We ran HSE06 ΔSCF on r2SCAN+rVV10 geometries on a Hf atom (in a molecule with no bond to the surface; bonded to 3 N and 5 C) of intact adsorbed HfCp(NMe2)3 on Si(100)-(2×1) with every dimer capped by one OH and one H, the OH groups aligned on one side of the row (coverage 0.85 per nm²) (remark: its lab check passed, but had no case like this; the surface is metastable, as it has a lower form; its calibration, in a metal, may not carry over; less sure for a transition metal in a compound) and found that its Hf 4f7/2 BE (vs. E_vac of the adsorbate-free surface, one-point calibration to experiment) is 20.45 eV. When a surface Hf atom (bonded to 6 O and H; 2.0 Å below the adsorbate-free surface's top heavy atom) beside the adsorbed product of the step O-H* + SiH3(NiPr2) → O-SiH3* + HNiPr2 on (-111) face of monoclinic-phase HfO2 hydroxylated to 2.3 terminal and 2.3 bridging OH nm⁻² with 2.3 coadsorbed H2O nm⁻² (coverage 0.76 per nm²) is calculated with PBEsol ΔSCF on r2SCAN+rVV10 geometries (remark: its lab check passed, but had no case like this; its calibration, in a metal, may not carry over; the product may have lower forms; less sure for a transition metal in a compound), the Hf 4f7/2 BE (vs. E_vac of the adsorbate-free surface, one-point calibration to experiment) is 20.73 eV. We ran r2SCAN ΔSCF on r2SCAN+rVV10 geometries on a Hf atom (in C9H24HfN3; bonded to 3 N, and to 2 Cl and O of the surface) of the adsorbed product of the step O-H* + Hf(NEtMe)4 → O-Hf(NEtMe)3* + HNEtMe on chlorinated α-Al2O3(0001) surface holding 5.1 bridging OH and 5.1 terminal Cl per nm² (coverage 0.73 per nm²) (remark: its lab check passed, but had no case like this; its calibration, in a metal, may not carry over; the product may have lower forms; less sure for a transition metal in a compound) and found that its Hf 4f7/2 BE (vs. E_vac of the adsorbate-free surface, one-point calibration to experiment) is 23.70 eV. When a Hf atom (bonded to 4 O, and to O of the surface) of intact adsorbed Hf(OiPr)4 on amorphous SiO2 with a surface OH density of 4.1 nm⁻² (coverage 0.34 per nm²) is calculated with PBEsol ΔSCF on r2SCAN+rVV10 geometries (remark: its lab check passed, but had no case like this; one small patch, and a learned potential made the glass; the surface is metastable, as it has a lower form; its calibration, in a metal, may not carry over; at best metastable, as a reacted form is lower; less sure for a transition metal in a compound), the Hf 4f7/2 BE (vs. E_vac of the adsorbate-free surface, one-point calibration to experiment) is 21.05 eV. When a Hf atom (bonded to 4 N, and to O of the surface) of intact adsorbed Hf(NMe2)4 on amorphous Si2N2O surface with NH2, OH and NH densities of 1.7, 3.4 and 3.4 nm⁻², respectively (coverage 0.85 per nm²) is calculated with HSE06 ΔSCF on r2SCAN+rVV10 geometries (remark: its lab check passed, but had no case like this; one small patch, and a learned potential made the glass; the surface is metastable, as it has a lower form; its calibration, in a metal, may not carry over; less sure for a transition metal in a compound), the Hf 4f7/2 BE (vs. E_vac of the adsorbate-free surface, one-point calibration to experiment) is 20.28 eV. We ran RPBE ΔSCF on r2SCAN+rVV10 geometries on a Hf atom (in C4H12HfN2; bonded to 2 N, and to N of the surface) of the adsorbed product of the step Hf(NMe2)3* → Hf(NMe2)2* + NMe2* (earlier: Hf(NMe2)4 dissociates at its bond to NMe2) on bare TiN(100) (coverage 0.86 per nm²) (remark: its lab check passed, but had no case like this; the program warned about the relaxation's electronic state; its calibration, in a metal, may not carry over; the product may have lower forms; less sure for a transition metal in a compound) and found that its BE(Hf 4f7/2) relative to the Fermi edge with single-line experimental calibration is 14.74 eV. We ran PBEsol ΔSCF on r2SCAN+rVV10 geometries on a Hf atom (in C8H25HfN4; bonded to 4 N, and to 2 O of the surface) of reacted Hf(NMe2)4 (split into C6H18HfN3 (on O) and C2H7N (with H from the slab, with no bond to the surface)) on AlN(10-10) surface with every topmost Al capped by one OH and every topmost N by one H (coverage 1.08 per nm²) (remark: its lab check passed, but had no case like this; the surface is metastable, as it has a lower form; its calibration, in a metal, may not carry over; other products may be lower; less sure for a transition metal in a compound) and found that its Hf 4f7/2 BE (vs. E_vac of the adsorbate-free surface, one-point calibration to experiment) is 19.25 eV.